DFT results

We ran LDA on 1T-SnSe₂ (+3.38% shear strain between [11-20] and [0001]) and found that its calculated minimum direct band gap is 0.667 eV. Measurements on unstrained SnSe2 (CdI2 type (C6), P-3m1) find a smallest direct gap of 1.62 eV (direct transition, optical absorption).

We ran HSE06 on RbScTe2 (R-3m) (+1% uniaxial strain along [1-100], other dimensions held) and found that its calculated minimum direct band gap is 2.251 eV.

We ran r2SCAN0 on tetragonal CuAuZnGeS₄ (I4̄) and found that its calculated minimum direct band gap is 2.575 eV.

When cubic Sr₆SnO₈ (Fm3̄m) is calculated with HSE06, the calculated minimum direct band gap is 4.045 eV.

We ran PBE0 on trigonal Hg₃SSe₂ (P3m1) (-2.4% uniaxial strain along [11-20], other dimensions held) (remark: doubtful: the k-mesh, or the interpolation on it, may be too coarse) and found that its calculated minimum direct band gap is 0.546 eV.

We ran HSEsol on MgCd3S4 (P3m1) (+3% uniaxial strain along [0001], other dimensions held) and found that its calculated minimum direct band gap is 2.323 eV, its strain energy per atom is 6.563 meV/atom and its uniaxial stress σ (positive in tension) is 2.891 GPa.

We ran HSE06 on Ga2Se2Te (I41md) (+4.5% biaxial strain in the (100) plane) and found that its calculated minimum direct band gap is 2.130 eV.

When orthorhombic Cd₂Zn₃S₂Se₃ (Imm2) (+1.5% biaxial strain in the (001) plane, other dimensions held) is calculated with TASK, the calculated minimum direct band gap is 2.400 eV.